First-principles data

| formula | symmetry | theory | remark | formation energy [eV per atom] |
|---|---|---|---|---|
| NiRu5 | P4/mmm | PET-OMat-S (machine-learned potential) | - | 0.13 |
| Cu4In2La | I4/mmm | AM05 | doubtful: it includes the strain energy of another functional's geometry | -0.18 |
| In4Al3PAs6 | R3m | optB86b-vdW | doubtful: it includes the strain energy of another functional's geometry | -0.29 |
| ordered PbS0.25Se0.75 | R3m | PBEsol | - | -0.32 |
| Zr2VGa3 | R-3m | AM05 | doubtful: it includes the strain energy of another functional's geometry | -0.51 |
| CO2 | C2 | MACE-MPA-0 (machine-learned potential) | - | -1.00 |
| Cd2Ag3 | Immm | SevenNet-l3i5 (machine-learned potential) | - | -0.07 |
| AgBaCuZn | R3m | PBEsol | - | -0.13 |